[DFT (LDA)] CuCrS2 [#160], Ni on the Cr site (NiCr), 1 in 7 (remark: doubtful: the moment doesn't fit the electron count, so bands are partly filled on this k-mesh): net magnetic moment of the simulation cell (spin only) = 18.39 μB, largest on-site spin moment = 2.753 μB
[mBJ] InNbO4 [P2/c], neutral In-on-Nb antisite, 24-atom cell: net magnetic moment of the simulation cell (spin only) = 2 μB, largest on-site spin moment = 0.774 μB
[DFT-PBEsol] K2TaNbO6 [#123], neutral K vacancy defect (VK), 30-atom cell (remark: doubtful): net magnetic moment of the simulation cell (spin only) = 0.000 μB, largest on-site spin moment = 0.000 μB
[DFT-PBE] InAlS3 [#194], Sn on the In site (SnIn), 12.5% Sn (remark: doubtful): net magnetic moment of the simulation cell (spin only) = 0.475 μB, largest on-site spin moment = 0.082 μB
[DFT-PBEsol] SiO2 [#1], N on the O site (NO) (site 5 of 8), 6.25% N: net magnetic moment of the simulation cell (spin only) = 1 μB, largest on-site spin moment = 0.524 μB
[PBE+D3(BJ)] 2H-SnS2 [#164], Sb on the Sn site (SbSn), under -2.4% of biaxial strain in the (0001) plane, 1 in 9 (remark: doubtful): net magnetic moment of the simulation cell (spin only) = 0.480 μB, largest on-site spin moment = 0.067 μB
[HSE03] Mg3MnZn2O6 [#156], neutral Mg vacancy defect (VMg) (site 1 of 3), 36-atom cell (remark: not the ground state): net magnetic moment of the simulation cell (spin only) = 13 μB, largest on-site spin moment = 3.652 μB
[DFT-PBE] α-LiFeO2-type LiInO2, neutral Li on the In site (LiIn), under +1.2% of biaxial strain in the (001) plane, 32-atom cell: net magnetic moment of the simulation cell (spin only) = 2 μB, largest on-site spin moment = 0.136 μB